{"formula": "monoclinic ordered PdGe0.5Si0.5", "sg": "No. 11", "case": "uniaxial strain ε = +1.5% along [010]", "xc": "PBE", "maximum distance from Pd to its first-shell neighbors [angstrom]": 3.116}
{"formula": "PtPdAu2", "sg": "P2/m", "case": "+0.75% uniaxial strain along [100]", "xc": "PBEsol", "maximum distance from Pd to its first-shell neighbors [angstrom]": 2.831, "mean transverse normal strain [%]": -0.272}
{"formula": "orthorhombic Sn2PtPd", "sg": "No. 31", "xc": "PBEsol", "maximum distance from Pd to its first-shell neighbors [angstrom]": 3.157}
{"formula": "orthorhombic PdSeS", "sg": "No. 29", "case": "uniaxial strain ε = -1.5% along [010]", "xc": "rev-vdW-DF2", "maximum distance from Pd to its first-shell neighbors [angstrom]": 2.482, "mean transverse normal strain [%]": 0.260}
{"formula": "monoclinic PdCo8Fe3", "sg": "No. 10", "case": "under biaxial strain of +1% in the (010) plane", "xc": "PBEsol", "maximum distance from Pd to its first-shell neighbors [angstrom]": 2.577, "perpendicular strain ε⊥ along the (010) normal [%]": -1.288}
{"formula": "PtPdAuIn", "sg": "Pmm2", "case": "-0.5% biaxial strain in the (001) plane", "xc": "PBE", "maximum distance from Pd to its first-shell neighbors [angstrom]": 3.027, "perpendicular strain ε⊥ along the (001) normal [%]": 0.566}
{"formula": "monoclinic SnPdCu2", "sg": "No. 11", "case": "under biaxial strain of +1% in the (001) plane", "xc": "r²SCAN", "maximum distance from Pd to its first-shell neighbors [angstrom]": 2.901, "perpendicular strain ε⊥ along the (001) normal [%]": -1.134}
{"formula": "Pt3PdSi4", "sg": "Pmc21", "case": "-0.5% uniaxial strain along [100]", "xc": "PBEsol", "maximum distance from Pd to its first-shell neighbors [angstrom]": 2.897, "mean transverse normal strain [%]": 0.180}
{"formula": "orthorhombic Pd3P", "sg": "No. 62", "xc": "r²SCAN", "maximum distance from Pd to its first-shell neighbors [angstrom]": 2.601}
{"formula": "monoclinic PdBrCl", "sg": "No. 9", "case": "uniaxial strain ε = +1% along [100]", "xc": "rev-vdW-DF2", "maximum distance from Pd to its first-shell neighbors [angstrom]": 2.442, "mean transverse normal strain [%]": -0.204}
{"formula": "orthorhombic Pd3TaTi2Ge3", "sg": "No. 38", "case": "under biaxial strain of -1.5% in the (100) plane", "xc": "r²SCAN", "maximum distance from Pd to its first-shell neighbors [angstrom]": 3.048, "perpendicular strain ε⊥ along the (100) normal [%]": 1.617}
{"formula": "orthorhombic ordered PdIn0.5Al1.5", "sg": "No. 42", "case": "under biaxial strain of +2% in the (100) plane", "xc": "PBEsol", "maximum distance from Pd to its first-shell neighbors [angstrom]": 2.795, "perpendicular strain ε⊥ along the (100) normal [%]": -1.593}
{"formula": "orthorhombic NiPdPtFe", "sg": "No. 47", "case": "under biaxial strain of -1.2% in the (001) plane", "xc": "PBE", "maximum distance from Pd to its first-shell neighbors [angstrom]": 2.729, "perpendicular strain ε⊥ along the (001) normal [%]": 1.343}